Within RPBE//rev-vdW-DF2, the reaction Al(CH3)2Cl* → Al(CH3)Cl* + CH3* on Al-terminated γ-TiAl(110) precovered with 8.8 Cl per nm² (A = 1.37 nm²) (remark: the layer has a lower arrangement that the search missed; the barrier may be far too high, as the path may not begin at the reactant's lowest pose; the saddle has no imaginary mode on a rigid slab; the surface itself rearranges; counts from the reactant's rearranged layer; the top may be too high, as its layer is in a higher form than the reactant's; the search may have missed a lower arrangement of the layer; may include a further rebuilding of the surface; the layer is metastable; the saddle is mainly another motion than the bond's breaking; it binds differently on the clean surface) is found to have a transition-state destabilization relative to the clean surface, both energies referenced to the gas (positive = less stable) of 4.01 eV.

an O-vacancy defect close to the Al2O3 (amorphous)/ZnO(11-20) heterointerface (3.8 Å into the ZnO from interface 1, site bonded to 4 Zn) was studied in HISS (remark: one site in one model; the same calculation in HSE06 missed its lab check), where its effective Hubbard correlation energy U of the defect at charge +1 equals -0.63 eV.

Within ωB97M-V/SMD//B3LYP-D4, the aqueous cleavage of the Si-O bond of Si-OH at a corner of the cage Si4O6, whose other corners bear H (a cluster model of SiO2) by water (helped by H3PO4) (3 additional explicit water molecules, 1 M etchant, associative mechanism) (remark: this method missed its lab check) is found to have an E_elec(RC) rel. to isolated reactants of -41.0 kJ/mol, a ΔE_elec of TS1 (Si-O formation) vs. separated reactants of -14.3 kJ/mol, a ΔE_elec of the first intermediate (adduct) vs. separated reactants of -29.9 kJ/mol, a third transition-state electronic energy for 2 hydrogen transfers, referenced to infinitely separated reactants of -7.2 kJ/mol, an electronic energy change from the isolated reactants to intermediate 3 (adduct) of -33.6 kJ/mol and a relative electronic energy of TS4 (Si–O bond breaking, separated reactants set to zero) of -19.9 kJ/mol.

Within DD-r2SCAN, a nearest-neighbor Y_Al–O_i pair in α-alumina (ground-state configuration in each charge state) (remark: not checked against measurements) is found to have a relaxation volume for q = +2, EF at the VBM of 24.4 Å³ and a relaxation volume ΔV_rel of the +2 charge state, Fermi energy at the conduction band edge of 40.5 Å³.